Q: What does r2SCAN give for orthorhombic Hf₄PtN₂ (space group Cmcm)?
A: The R(450 nm) is 42 %, the R(550 nm) is 48 %, the R(633 nm) is 53 % and the R(650 nm) is 53 %.

Task: estimate the r2SCAN result for hexagonal Ta₅Si₃B (space group P6₃/mcm).
Answer: R(450 nm) 48 %, R(550 nm) 54 %, R(633 nm) 55 % and R(650 nm) 55 %

Q: What does r2SCAN+rVV10 give for Sr4AuSb2 (space group R-3m)?
A: The R(450 nm) is 45 %, the R(550 nm) is 31 %, the R(633 nm) is 32 % and the R(650 nm) is 33 %.

Q: What does r2SCAN give for Ca2Au5Ga3 (space group P-4m2)?
A: The R(450 nm) is 54 %, the R(550 nm) is 61 %, the R(633 nm) is 58 % and the R(650 nm) is 60 %.

Q: What does r2SCAN give for ScMoC2 (space group P63/mmc)?
A: The R(450 nm) is 41 %, the R(550 nm) is 46 %, the R(633 nm) is 45 % and the R(650 nm) is 44 %.

Task: estimate the r2SCAN+rVV10 result for monoclinic AsN₂Se₂ (space group C2/m).
Answer: R(450 nm) 35 %, R(550 nm) 25 %, R(633 nm) 26 % and R(650 nm) 25 %

Q: What does r2SCAN give for Sr3PtAl3Ge2 (space group P-62m)?
A: The R(450 nm) is 46 %, the R(550 nm) is 54 %, the R(633 nm) is 53 % and the R(650 nm) is 53 %.

Q: What does r2SCAN give for YMgRh2 (space group Fm-3m)?
A: The R(450 nm) is 49 %, the R(550 nm) is 58 %, the R(633 nm) is 58 % and the R(650 nm) is 57 %.

Q: What does r2SCAN give for hexagonal HfPdAl (space group P-62m)?
A: The R(450 nm) is 55 %, the R(550 nm) is 59 %, the R(633 nm) is 55 % and the R(650 nm) is 56 %.

Task: estimate the r2SCAN result for orthorhombic ScHfGe₂ (space group Amm2).
Answer: R(450 nm) 43 %, R(550 nm) 48 %, R(633 nm) 49 % and R(650 nm) 49 %

Q: What does r2SCAN give for tetragonal Sc₂NiPdC (space group P4/mmm)?
A: The R(450 nm) is 37 %, the R(550 nm) is 53 %, the R(633 nm) is 51 % and the R(650 nm) is 52 %.

Q: What does r2SCAN give for BaAgIn2Ge (space group Imm2)?
A: The R(450 nm) is 53 %, the R(550 nm) is 55 %, the R(633 nm) is 55 % and the R(650 nm) is 54 %.

Task: estimate the r2SCAN result for cubic Nb₆AlSb (space group Pm-3).
Answer: R(450 nm) 56 %, R(550 nm) 56 %, R(633 nm) 58 % and R(650 nm) 57 %

Q: What does r2SCAN give for YPtGeSi (space group Cmcm)?
A: The R(450 nm) is 46 %, the R(550 nm) is 48 %, the R(633 nm) is 49 % and the R(650 nm) is 49 %.

Q: What does r2SCAN give for cubic TiFe₂Ir (space group F-43m)?
A: The R(450 nm) is 52 %, the R(550 nm) is 56 %, the R(633 nm) is 54 % and the R(650 nm) is 55 %.

Task: estimate the r2SCAN result for tetragonal LaIrSbO (space group P4/nmm).
Answer: R(450 nm) 32 %, R(550 nm) 42 %, R(633 nm) 41 % and R(650 nm) 39 %

Task: estimate the r2SCAN result for monoclinic Ba₂PdGe₂ (space group C2/m).
Answer: R(450 nm) 37 %, R(550 nm) 39 %, R(633 nm) 44 % and R(650 nm) 44 %

Q: What does r2SCAN+U give for cubic YCu₃Ni₄O₁₂ (space group Im-3)?
A: The R(450 nm) is 29 %, the R(550 nm) is 28 %, the R(633 nm) is 31 % and the R(650 nm) is 31 %.

Q: What does r2SCAN give for CuZrSnS4 (space group Imma)?
A: The R(450 nm) is 31 %, the R(550 nm) is 31 %, the R(633 nm) is 30 % and the R(650 nm) is 31 %.

Q: What does r2SCAN give for monoclinic Ca₄RuGa (space group C2/c)?
A: The R(450 nm) is 51 %, the R(550 nm) is 53 %, the R(633 nm) is 54 % and the R(650 nm) is 55 %.

Task: estimate the r2SCAN result for Ca4MgAl2 (space group R-3m).
Answer: R(450 nm) 56 %, R(550 nm) 46 %, R(633 nm) 42 % and R(650 nm) 43 %

Q: What does r2SCAN give for tetragonal WAl (space group P4/nmm)?
A: The R(450 nm) is 48 %, the R(550 nm) is 42 %, the R(633 nm) is 42 % and the R(650 nm) is 42 %.

Q: What does r2SCAN give for orthorhombic In₃Ga (space group Pmmn)?
A: The R(450 nm) is 86 %, the R(550 nm) is 85 %, the R(633 nm) is 86 % and the R(650 nm) is 86 %.

Task: estimate the r2SCAN+rVV10 result for trigonal Sn₃Te₂Se (space group P-3m1).
Answer: R(450 nm) 70 %, R(550 nm) 72 %, R(633 nm) 70 % and R(650 nm) 70 %

Task: estimate the r2SCAN result for tetragonal LaAuAl₅ (space group P4/mmm).
Answer: R(450 nm) 61 %, R(550 nm) 57 %, R(633 nm) 56 % and R(650 nm) 57 %

Task: estimate the r2SCAN result for BaCu3As2 (space group C2/m).
Answer: R(450 nm) 40 %, R(550 nm) 39 %, R(633 nm) 36 % and R(650 nm) 35 %

Task: estimate the r2SCAN result for tetragonal Pd₉Au₂Sb (space group P4/mmm).
Answer: R(450 nm) 57 %, R(550 nm) 61 %, R(633 nm) 64 % and R(650 nm) 65 %

Task: estimate the r2SCAN+rVV10 result for orthorhombic YbBi₂ (space group Cmcm).
Answer: R(450 nm) 54 %, R(550 nm) 59 %, R(633 nm) 63 % and R(650 nm) 64 %

Task: estimate the r2SCAN+rVV10 result for rhombohedral LaFe (space group R-3m).
Answer: R(450 nm) 56 %, R(550 nm) 58 %, R(633 nm) 57 % and R(650 nm) 58 %

Q: What does r2SCAN+rVV10 give for BaSrAs6 (space group Cm)?
A: The R(450 nm) is 39 %, the R(550 nm) is 40 %, the R(633 nm) is 37 % and the R(650 nm) is 36 %.

Q: What does r2SCAN give for Y2In3Al3 (space group Pmmm)?
A: The R(450 nm) is 68 %, the R(550 nm) is 71 %, the R(633 nm) is 67 % and the R(650 nm) is 67 %.

Task: estimate the r2SCAN result for Th6Cd7 (space group Pbam).
Answer: R(450 nm) 72 %, R(550 nm) 72 %, R(633 nm) 72 % and R(650 nm) 73 %